First-principles data

## platinum monosilicide (F-43m, No. 216)
DFT (PBEsol) results
crystal density: 9.555 g/cm3
mean nearest-neighbor separation: 2.327 angstrom
unit cell dimension a: 5.373 angstrom
shortest interatomic distance involving Pt: 2.327 angstrom
measured: PtSi (Pnma): density = 12.4 g/cm³ (300 K)

## AlSb (I-4m2)
r2SCAN meta-GGA results
crystal density: 5.309 g/cm3
mean nearest-neighbor separation: 2.826 angstrom
unit cell dimension a: 5.426 angstrom
c-axis length: 3.160 angstrom
shortest interatomic distance involving Al: 2.826 angstrom
measured: AlSb (cubic, F-43m): density = 4.26 g/cm³ (298 K)

## CoPt7Si8 (Pm, No. 6)
DFT (PBE) results
crystal density: 11.50 g/cm3
mean nearest-neighbor separation: 2.394 angstrom
unit cell dimension a: 5.554 angstrom
b lattice parameter: 7.179 angstrom
c-axis length: 5.971 angstrom
angle between the a and c axes of the conventional cell: 90.33 degrees

## TaSbSe5 (I4mm, No. 107)
DFT (PBE) results
crystal density: 3.523 g/cm3
mean nearest-neighbor separation: 2.510 angstrom
unit cell dimension a: 6.609 angstrom
c-axis length: 15.05 angstrom
average nearest-neighbor distance at the 2-coordinate Se site: 2.662 angstrom

## Mg2Zn2Se3Te (Cm)
DFT (PBE) results
crystal density: 4.213 g/cm3
mean nearest-neighbor separation: 2.540 angstrom
unit cell dimension a: 13.96 angstrom
b lattice parameter: 4.237 angstrom
c-axis length: 7.355 angstrom
angle between the a and c axes of the conventional cell: 99.70 degrees

## carbon dioxide (P42/mnm, No. 136), external pressure of 4 GPa
DFT (PBEsol) results
crystal density: 2.997 g/cm3
mean nearest-neighbor separation: 1.460 angstrom
shortest interatomic distance involving C: 1.460 angstrom
measured: CO2 (dry ice, Pa-3) at ambient pressure: density = 1.563 g/cm³

## Re2SSe3 (P3m1)
PBE+D3(BJ) results
crystal density: 9.649 g/cm3
mean nearest-neighbor separation: 2.484 angstrom
unit cell dimension a: 3.169 angstrom
c-axis length: 12.69 angstrom
average nearest-neighbor distance at the 6-coordinate Re site: 2.504 angstrom

## K2LaScTe4 (C2/m, No. 12)
DFT (PBEsol) results
crystal density: 4.646 g/cm3
mean nearest-neighbor separation: 3.114 angstrom
unit cell dimension a: 16.35 angstrom
b lattice parameter: 4.439 angstrom
c-axis length: 7.706 angstrom
angle between the a and c axes of the conventional cell: 99.15 degrees

## LiCH3Se3 (Pna21)
r²SCAN+D3(BJ) results
crystal density: 2.598 g/cm3
mean nearest-neighbor separation: 1.597 angstrom
unit cell dimension a: 12.46 angstrom
b lattice parameter: 8.389 angstrom
c-axis length: 6.331 angstrom
Se-site bond distance averaged over the first neighbor shell: 1.646 angstrom

## Fe2OSeI2 (P4mm, No. 99)
rev-vdW-DF2 results
crystal density: 6.150 g/cm3
mean nearest-neighbor separation: 2.414 angstrom
unit cell dimension a: 3.820 angstrom
c-axis length: 8.518 angstrom
Fe-site bond distance averaged over the first neighbor shell: 2.254 angstrom

## Hf3Nb3Al2C4 (P3m1, No. 156)
r2SCAN meta-GGA results
crystal density: 8.884 g/cm3
mean nearest-neighbor separation: 2.332 angstrom
unit cell dimension a: 3.214 angstrom
c-axis length: 19.14 angstrom
Hf-site bond distance averaged over the first neighbor shell: 2.263 angstrom

## TaZrC (P3m1)
r2SCAN meta-GGA results
crystal density: 10.26 g/cm3
mean nearest-neighbor separation: 2.234 angstrom
unit cell dimension a: 3.202 angstrom
c-axis length: 5.179 angstrom
average nearest-neighbor distance at the 3-coordinate Zr site: 2.314 angstrom

## In2Ga2NSb3 (R3m, No. 160)
DFT (PBEsol) results
crystal density: 5.882 g/cm3
mean nearest-neighbor separation: 2.451 angstrom
unit cell dimension a: 4.178 angstrom
c-axis length: 41.93 angstrom
average nearest-neighbor distance at the 4-coordinate N site: 2.323 angstrom

## ordered In0.625Sc0.375N (P-42m, No. 111)
DFT (PBEsol) results
crystal density: 5.678 g/cm3
mean nearest-neighbor separation: 2.114 angstrom
unit cell dimension a: 4.952 angstrom
c-axis length: 9.793 angstrom

## NaHgP (P63mc, No. 186)
DFT (PBEsol) results
crystal density: 5.577 g/cm3
mean nearest-neighbor separation: 2.623 angstrom
unit cell dimension a: 4.327 angstrom
c-axis length: 9.349 angstrom
average nearest-neighbor distance at the 3-coordinate Hg site: 2.508 angstrom

## TeMoO6 (P4mm, No. 99)
DFT (PBEsol) results
crystal density: 4.855 g/cm3
mean nearest-neighbor separation: 1.850 angstrom
unit cell dimension a: 5.330 angstrom
c-axis length: 3.846 angstrom
average nearest-neighbor distance at the 5-coordinate Te site: 1.903 angstrom

## KLaZr2O6 (Fm-3m, No. 225)
DFT (PBE) results
crystal density: 5.251 g/cm3
mean nearest-neighbor separation: 2.254 angstrom
unit cell dimension a: 8.327 angstrom
average nearest-neighbor distance at the 6-coordinate Zr site: 2.082 angstrom

## zinc(II) chloride (Pnnm, No. 58)
DFT (PBEsol) results
crystal density: 3.717 g/cm3
mean nearest-neighbor separation: 2.389 angstrom
unit cell dimension a: 5.694 angstrom
b lattice parameter: 6.066 angstrom
c-axis length: 3.526 angstrom
average nearest-neighbor distance at the 6-coordinate Zn site: 2.455 angstrom
measured: ZnCl2 (tetragonal): density = 2.907 g/cm³

## MgHgZnO3 (P3m1, No. 156)
DFT (PBEsol) results
crystal density: 7.009 g/cm3
mean nearest-neighbor separation: 1.996 angstrom
unit cell dimension a: 3.301 angstrom
c-axis length: 8.493 angstrom
average nearest-neighbor distance at the 4-coordinate Hg site: 2.235 angstrom

## Mo3Ni2Si10 (I4/mmm, No. 139)
DFT (PBE) results
crystal density: 5.180 g/cm3
mean nearest-neighbor separation: 2.413 angstrom
unit cell dimension a: 3.559 angstrom
c-axis length: 34.73 angstrom
average nearest-neighbor distance at the 8-coordinate Mo site: 2.588 angstrom

## ordered Ga0.5In0.5N (P3m1, No. 156)
DFT (PBEsol) results
crystal density: 6.586 g/cm3
mean nearest-neighbor separation: 1.993 angstrom
unit cell dimension a: 3.354 angstrom
c-axis length: 5.501 angstrom
average nearest-neighbor distance at the 4-coordinate In site: 2.120 angstrom

## InY3Al2N6 (P3m1, No. 156)
DFT (PBEsol) results
crystal density: 4.814 g/cm3
mean nearest-neighbor separation: 2.066 angstrom
unit cell dimension a: 3.461 angstrom
c-axis length: 17.27 angstrom
average nearest-neighbor distance at the 4-coordinate Y site: 2.205 angstrom

## Hg3S2Se (Cm, No. 8)
DFT (PBEsol) results
crystal density: 7.787 g/cm3
mean nearest-neighbor separation: 2.559 angstrom
unit cell dimension a: 7.296 angstrom
b lattice parameter: 12.64 angstrom
c-axis length: 7.307 angstrom
angle between the a and c axes of the conventional cell: 109.5 degrees

## SnPbHf2O6 (Amm2)
DFT (PBEsol) results
crystal density: 9.391 g/cm3
mean nearest-neighbor separation: 2.128 angstrom
unit cell dimension a: 4.088 angstrom
b lattice parameter: 8.165 angstrom
c-axis length: 8.253 angstrom
average nearest-neighbor distance at the 8-coordinate Sn site: 2.739 angstrom

## hexagonal tripotassium antimonide
DFT (PBE) results
crystal density: 2.247 g/cm3
mean nearest-neighbor separation: 3.568 angstrom
unit cell dimension a: 6.125 angstrom
c-axis length: 10.88 angstrom
average nearest-neighbor distance at the 11-coordinate Sb site: 3.793 angstrom
measured: density = 2.35 g/cm³ (Na3As type), a = 6.037, c = 10.716 Å (hexagonal)

## FeNi (R-3m)
DFT (PBEsol) results
crystal density: 8.770 g/cm3
mean nearest-neighbor separation: 2.477 angstrom
unit cell dimension a: 2.477 angstrom
c-axis length: 12.24 angstrom
average nearest-neighbor distance at the 12-coordinate Fe site: 2.484 angstrom
measured: FeNi (tetrataenite, P4/mmm): density = 8.275 g/cm³ (calculated from cell)

## SnPbTe2 (R-3m, No. 166)
DFT (PBEsol) results
crystal density: 7.479 g/cm3
mean nearest-neighbor separation: 3.166 angstrom
unit cell dimension a: 4.499 angstrom
c-axis length: 22.08 angstrom
average nearest-neighbor distance at the 6-coordinate Pb site: 3.219 angstrom

## Al3B5Sb8 (Pm, No. 6)
PBE+D3(BJ) results
crystal density: 5.525 g/cm3
mean nearest-neighbor separation: 2.324 angstrom
unit cell dimension a: 6.579 angstrom
b lattice parameter: 3.631 angstrom
c-axis length: 14.21 angstrom
angle between the a and c axes of the conventional cell: 100.9 degrees

## GaBi (P63/mmc)
DFT (PBE) results
crystal density: 8.573 g/cm3
mean nearest-neighbor separation: 3.015 angstrom
unit cell dimension a: 4.036 angstrom
c-axis length: 7.653 angstrom
shortest interatomic distance involving Bi: 3.015 angstrom

## YScAlN3 (I4mm, No. 107)
DFT (PBE) results
crystal density: 4.675 g/cm3
mean nearest-neighbor separation: 2.069 angstrom
unit cell dimension a: 3.268 angstrom
c-axis length: 13.49 angstrom
average nearest-neighbor distance at the 6-coordinate Al site: 2.223 angstrom

## Ba2ZnMoO6 (Fm-3m), -1.5% biaxial strain in the (001) plane
DFT (PBEsol) results
crystal density: 6.819 g/cm3
mean nearest-neighbor separation: 2.110 angstrom
minimum first-shell distance around O: 1.912 angstrom
longest O bond length in the first coordination shell: 2.178 angstrom
εzz (z normal to the (001) plane): 1.782 %

## K2NiF4-type Ca2SiO4 (I4/mmm)
r2SCAN meta-GGA results
crystal density: 3.842 g/cm3
mean nearest-neighbor separation: 1.945 angstrom
unit cell dimension a: 3.570 angstrom
c-axis length: 11.68 angstrom
shortest interatomic distance involving Ca: 2.320 angstrom
measured: a = 3.564, c = 11.66 Å (α_HP); Ca2SiO4 (larnite (β), P21/c): density = 3.29 g/cm³